Computed values

r2SCAN with independent particles and HSE06's gap, where absorption reaches 1 per μm gives RbScS2 (R-3m) (remark: by direct transitions alone, 0.89 eV above the indirect gap) a photon energy at which absorption reaches 1 per μm of 3.68 eV.
r2SCAN+rVV10 predicts that CdK$_{2}$P$_{2}$Rb$_{2}$ (R$\bar{3}$m) has a density of 2.68 g/cm³, an energy above competing phases of 7 meV/atom and a cohesive energy of 2.14 eV/atom.
DFT-r2SCAN predicts that Cs$_{2}$S$_{3}$Ti (Cmcm) (remark: without LO-TO splitting) has a top optical phonon of 453 cm⁻¹.
DFT-r2SCAN predicts that Mg$_{2}$Pt$_{2}$Sr (I4/mmm) has an energy of formation of -0.9 eV per atom.
DFT-r2SCAN gives La6MgSn (Fm-3m) a density of 6.14 g/cm³, an energy above competing phases of 10 meV/atom, a cohesive energy of 3.87 eV/atom and a states at Fermi level of 1.13 per eV per atom.
DFT-r2SCAN gives CaAuSb (P63/mmc) (wavelength: 633, thickness: 10) a plasmonic quality −ε1/ε2 at 633 nm of 0.00, a lightness L* of 77 and a width of the hyperbolic range of photon energy of 0.00 eV.
DFT-r2SCAN predicts that LaNiCd2 (Cmcm) has a net moment of 0.0 μB per atom.
rev-vdW-DF2 gives SiTeTh (I4/mmm) a net moment of 0.0 μB per atom.
Boltzmann equation in PET-MAD, on a structure that the potential relaxed and DFT didn't predicts that Ca$_{2}$I$_{6}$Sr (C2/m) (temperature: 300) has a share of the lattice thermal conductivity that is tunnelling between modes at 300 K by the Boltzmann equation in a learned potential of 16 %, a share of the heat-carrying phonons' scattering that is by four-phonon collisions at 300 K by the Boltzmann equation in a learned potential of 20 % and a free path beyond which half of the heat is carried at 300 K by the Boltzmann equation in a learned potential of 11.7 nm.
G₀W₀@r2SCAN predicts that AsMgNa (P4/nmm) (start: r²SCAN) has a least direct gap by G0W0 from r2SCAN of 2.36 eV and an excess of the least direct gap over the band gap by G0W0 from r2SCAN of 0.00 eV.
anisotropic Eliashberg theory in PBEsol predicts that Pt$_{2}$Th (I4/mmm) has a superconducting temperature by anisotropic Eliashberg theory of 0.0 K.
DFT-HSE06 gives Ba$_{2}$Br$_{3}$Cl$_{3}$Zn (P3) a theoretical band gap of 4.7 eV.
DFT-r2SCAN gives GaLu$_{3}$O$_{6}$ (R$\bar{3}$) a net moment of 0.0 μB per atom.
DFT-r2SCAN predicts that AsNaSn (Pca2$_{1}$) has a density-of-states mass of the electrons of 1.11 mₑ, an electron mass in the lightest direction of 0.23 mₑ, an electron mass in the heaviest direction of 0.97 mₑ, an electrons' distance to the next band at their edge of 0.15 eV, a density-of-states mass of the holes of 1.48 mₑ and a hole mass in the lightest direction of 0.69 mₑ.
DFT-r2SCAN predicts that ordered K$_{0.5}$Na$_{0.5}$AuH$_{3}$ (Cmme) has a net moment of 0.0 μB per atom.
DFT-r2SCAN gives Au$_{2}$In$_{2}$La (P4/nmm) a volume of 24 Å³ per atom.